Computed values

compound	space group	system	functional	remark	result	measured
Ru₂NiAl₃	P3̄m1, no. 164	-	mBEEF	-	calculated bandgap 0.00 eV	-
PdCuIn₄	P4/mmm, no. 123	-	PBEsol	-	lowest Γ-point phonon frequency excluding acoustic modes (imaginary reported as negative) 76.51 cm-1; phonon contribution to the basal-plane electrical resistivity at 300 K 5.969 μΩ·cm; phonon contribution to the c-axis resistivity at 300 K 6.899 μΩ·cm; electron-phonon coupling constant λ 0.310; electron mean free path at 300 K 17.18 nm	-
ZnYSn₂	P4/mmm, no. 123	-	LDA	-	volume 21.7 A^3/atom	-
MgNaAgSnS₄	I4̄, no. 82	[001] axis strained uniaxially by +2.4%	PBEsol	without LO-TO splitting	highest-frequency Γ mode without LO–TO splitting 343 cm-1	-
AgSiP	R3m, no. 160	-	SOGGA	-	lowest Γ-point phonon frequency excluding acoustic modes (imaginary reported as negative) 72.90 cm-1	-
Cs₂BaCd₂Se₄	C2/m, no. 12	-	WC	-	calculated bandgap 1.40 eV	-
BeZn₄Se₃Te₂	Imm2, no. 44	[010] axis strained uniaxially by -0.5%	r2SCAN	-	lattice constant a 4.065 angstrom; lattice constant b 4.055 angstrom; c 28.82 angstrom; density 5.330 g/cm^3; mean nearest-neighbor separation 2.465 angstrom; shortest center-to-vertex distance in the Zn coordination polyhedron 2.461 angstrom	-
ZrNbN2	P4/mmm	+1.12% shear strain between [110] and [001]	LDA	-	density of states within about 0.2 eV of the Fermi energy 0.438 states/eV per atom; mean magnitude of the group velocity on the Fermi surface 8.459 10⁵ m/s; ΔE vs. the undeformed cell 0.394 meV/atom; shear stress τ 1.135 GPa	-
MgCuZn₂	P6₃/mmc, no. 194	-	PET-MAD-S 1.6 (machine-learned potential)	-	Voigt–Reuss–Hill shear modulus 31.28 GPa; Young's modulus (Voigt–Reuss–Hill average) 82.62 GPa; elastic modulus C11 127.6 GPa; elastic modulus C12 86.25 GPa; elastic modulus C13 35.81 GPa; elastic modulus C33 127.9 GPa	-
TaPdSi	P6̄2m, no. 189	-	r2SCAN	-	density 11.66 g/cm^3; mean nearest-neighbor separation 2.498 angstrom; lattice constant a 6.397 angstrom; c 3.804 angstrom; ⟨d⟩ from the Ta site to its 11 NNs 2.829 angstrom	-
ScCo2Sn	Fm-3m	+3% biaxial strain in the (001) plane	MS1	-	calculated bandgap 0.00 eV	-
BaSrCuO₂Se	I4/mmm, no. 139	-	PET-MAD-S 1.6 (machine-learned potential)	-	lowest Γ-point phonon frequency excluding acoustic modes (imaginary reported as negative) 84.44 cm-1	-
Zn2CdAl2Se6	P1	-	LDA	doubtful: it includes the strain energy of another functional's geometry	ΔHf -0.69 eV per atom	-
bct Si	I4/mmm, no. 139	-	PBEsol0	-	calculated bandgap 1.33 eV	Si (adamantine, Fd-3m): band gap 1.12 eV (300 K)
L12 PtPd3	Pm-3m	-3% biaxial strain in the (001) plane	SCAN	doubtful	mean magnitude of the group velocity on the Fermi surface 2.794 10⁵ m/s	-
Na2ZnSnSe3S	Cm	-	PET-OMat-S (machine-learned potential)	-	Voigt–Reuss–Hill shear modulus 7.05 GPa; Young's modulus (Voigt–Reuss–Hill average) 19.69 GPa; Γ-point frequency of the computational cell's topmost phonon branch 300.4 cm-1; ΔE_mix vs. I4̄2m Na₂ZnSnS₄ and I4̄2m Na₂ZnSnSe₄ 2.257 meV/atom; νH 0.396; longitudinal wave velocity of the polycrystalline aggregate 3.361 km s⁻¹	-
CaH₄Se₂Br₂	C2/m, no. 12	-	vdW-DF-cx	-	average electron effective mass 0.72 m0	-
TiAs₂O₆F₂	P3̄, no. 147	-	r2SCAN	doubtful	harmonic mean of the directional hole effective masses 4.158 m0	-
BaAl₂AgSi	I4mm, no. 107	-	SOGGA	-	volume 21.2 A^3/atom	-
HfNbSn₂S₄Se₄	P1̄, no. 2	-	r²SCAN+D3(BJ)	doubtful: the cell and its end members may not have kept one structure	ΔE_mix vs. C2/m HfSnS₂Se₂ and C2/m NbSnS₂Se₂ 1.616 meV/atom	-
BaPd₂Cu₃	P6/mmm, no. 191	using the BaNi₂Cu₃ cell parameters	PBEsol	-	(ρλ)_c 16.59 10⁻¹⁶ Ω m²	-
MgCd₂Te₃	Cc, no. 9	-	r2SCAN	-	calculated bandgap 1.78 eV	-
PbGaAlS4	P4/nbm	-	r²SCAN+rVV10+SOC	-	harmonic mean of the directional hole effective masses 0.423 m0	-
K₂CoO₂F	P3̄m1, no. 164	-	PBEsol	-	K0 102 GPa	-
ZrS3	P21/m	-2% uniaxial strain along [100]	LDA	-	lowest Γ-point phonon frequency excluding acoustic modes (imaginary reported as negative) 63.82 cm-1	-
Ru₂PtAl₃	P2/m, no. 10	-	rev-vdW-DF2	-	volume 13.7 A^3/atom	-
In₄AlAsBi₄	R3m, no. 160	-	LDA	doubtful: it includes the strain energy of another functional's geometry	ΔHf 0.01 eV per atom	-
CdHg5Se2Te4	Cm	at 2 GPa	r²SCAN+rVV10	-	volume 31.4 A^3/atom	-
CsRb₂I₃	P3̄m1, no. 164	-	N12	-	volume 53.9 A^3/atom	-
CaSnWO₆	P312, no. 149	-	r2SCAN	-	ΔHf -2.40 eV per atom	-
scheelite-type BaWO4	I41/a	+1% biaxial strain in the (001) plane	PET-OMat-S (machine-learned potential)	-	volume 17.9 A^3/atom	-
Ba₄Hf₃PbO₁₂	P4/mmm, no. 123	-	PBEsol	-	Debye temperature from elastic constants 453.7 K	-